First-principles data

Task: estimate the DD-PBE0 on HSE06 geometries result for the (F_O + Zn_Al) complex in corundum (aluminium oxide) (charge +1, spin 1/2, about C1 symmetry, nucleus: Al with 6 O at 1.83 to 1.99 Å, 1.91 Å from the atom with the most spin) (remark: the isotropic part lacks core polarization).
Answer: isotropic ²⁷Al hyperfine coupling a -22.1 MHz and axial ²⁷Al hyperfine coupling b (A∥ = a + 2b) 1.02 MHz

Task: estimate the HSE06 hybrid DFT result for Sc on Al's site next to a vacancy of N in wurtzite AlN [P63mc] (charge 0, spin 1/2, about Cs symmetry, nucleus: Al with 3 N at 1.88 to 1.90 Å, 2.93 Å from the atom with the most spin) (remark: the isotropic part lacks core polarization).
Answer: isotropic ²⁷Al hyperfine coupling a -36.4 MHz and axial ²⁷Al hyperfine coupling b (A∥ = a + 2b) -2.67 MHz